Computed values

Formula & System & Method & Remark & Average bond length for the stretching mode [angstrom] \\
\hline
Q³ α-cristobalite SiO2(101) surface (4.9 SiOH nm⁻²) & band of the Si-O stretch of O bonded to Al and Si (mixed with the Al-O stretch of O bonded to Al and Si; one mode per cell) at the reacting site after the step O-SiMe3* + AlCl3 → O-AlCl2* + SiMe3Cl (earlier: SiMe3(NMe2) binds at O-H and loses NMe2 as HNMe2), 1.6 nm² cell & DFT-PBEsol & the product may have lower forms & 1.603 \\